[r²SCAN] Ir5CrMg2B2 [P4/mbm, #127]: volume = 13 Å³/atom
[r²SCAN+rVV10] C10H6Br6HgN2 [C2/m, #12]: hole mass (along c) = 0.49 m_e
[r²SCAN] Ni2InSi [P63/mmc]: unscreened plasma energy of free electrons = 5.53 eV, least unscreened plasma energy over polarisations = 4.07 eV, lowest plasmon = 15.82 eV, plasmonic quality −ε1/ε2 at 633 nm = 0.16, sunlight absorbed by an opaque piece = 43 %, daylight through a 10 nm film = 32 %
[r²SCAN] Pt5RhLa8 [I-4, #82]: resistivity times mean free path along worst axis = 28.0 ×10⁻¹⁶ Ω m²
[r²SCAN] Ga2Ir2Sc [P4/mbm, #127]: plasma frequency = 5.06 eV, rms Fermi velocity = 6.17 ×10⁵ m/s, resistivity times mean free path = 12.5 ×10⁻¹⁶ Ω m², lowest plasma frequency = 4.86 eV, highest plasma frequency = 5.42 eV, resistivity times mean free path along best axis = 9.96 ×10⁻¹⁶ Ω m²
[HSE06] Na2Zn2O3 [P43212]: computed band gap = 2.9 eV
[r²SCAN] VCr2Fe [F-43m]: site moments (V) = -1.54 μB, site moments (Fe) = 2.86 μB
[r²SCAN] SnAu3Ba2 [Pmm2, #25], 119Sn Mössbauer parameters: isomer shift against CaSnO3 or SnO2 (Sn) = 2.05 mm/s, quadrupole splitting (Sn) = -1.25 mm/s, field gradient Vzz (Sn) = 14.7 ×10²¹ V/m², field gradient's asymmetry (Sn) = 0.34
[r²SCAN+rVV10] Ba6BiP3 [P21/m]: shear modulus = 11.8 GPa, Young's modulus = 31.1 GPa, Poisson ratio = 0.32, density = 4.66 g/cm³, hydrostatic bulk modulus = 28.8 GPa, universal anisotropy index = 0.39
[r²SCAN] Na2PdC2 [P-3m1]: field gradient Vzz (Na) = 1.14 ×10²¹ V/m², field gradient's asymmetry (Na) = 0.00, quadrupole coupling size (Na) = 2.87 MHz, highest NQR line (Na) = 1.44 MHz, field gradient Vzz (C) = -5.12 ×10²¹ V/m², field gradient's asymmetry (C) = 0.00
[r²SCAN] ScRa2O3F [I4mm, #107]: electrons per atom (filled shells, Sc 3d) = 1.3, band centre from the valence band top (filled shells, Sc 3d) = -1.77 eV, electrons per atom (filled shells, O 2p) = 5.2, band centre from the valence band top (filled shells, O 2p) = -1.19 eV, electrons per atom (filled shells, F 2p) = 5.8, band centre from the valence band top (filled shells, F 2p) = -4.18 eV
[r²SCAN] Ca2RhIrO6 [C2/m]: states at Fermi level with spin-orbit coupling = 0.28 per eV per atom, cohesive energy with spin-orbit coupling = 5.21 eV/atom
[r²SCAN] YMg2In [F-43m]: mean Bader basin volume (Y) = 20.4 Å³, mean Bader basin volume (Mg) = 14.8 Å³, mean Bader basin volume (In) = 45.8 Å³
[r²SCAN+rVV10] VSb3Se8 [R-3m, #166]: volume = 26 Å³/atom
[r²SCAN+U] NiP2TeO8 [P2_1/m, #11]: electron mass (along b) = 16 m_e
[r²SCAN] Ga2Mo3TaC2 [P3m1, #156]: reflectance (450 nm) = 48 %, reflectance (550 nm) = 44 %, reflectance (633 nm) = 54 %, reflectance (650 nm) = 55 %
[HSE06] Cu2MgO4 [I41/a]: computed least direct gap = 2.12 eV, computed band gap with spin-orbit coupling = 2.12 eV
[r²SCAN+rVV10] CdCuRbS2 [Cmme, #67]: volume = 25 Å³/atom
[r²SCAN] Nb2VFe [P4/mmm]: interband ε2 (0.5 eV) = 64, interband ε2 (0.75 eV) = 53, interband ε2 (1 eV) = 43, interband ε2 (1.25 eV) = 39, interband ε2 (1.5 eV) = 33, interband ε2 (2 eV) = 27
[r²SCAN] LaBaIO6 [P312, #149]: energy above hull = 93 meV/atom, cohesive energy = 4.69 eV/atom, density = 5.16 g/cm³, formation energy with spin-orbit coupling = -1.981 eV/atom
[r²SCAN] Ga3Ir2Sc [Cmcm, #63]: energy of formation = -0.6 eV/atom
[r²SCAN] trigonal silver fulminate (AgCNO): electrons per atom (filled shells, N 2p) = 2.7, band centre from the valence band top (filled shells, N 2p) = -6.10 eV
[r²SCAN] Ir2TaZrCa [I-4m2, #119]: bulk modulus = 146 GPa
[r²SCAN] La7Rh4Pt [Cm]: mean Bader charge (La) = 1.25 e, mean Bader charge (Rh) = -1.75 e, mean Bader charge (Pt) = -1.76 e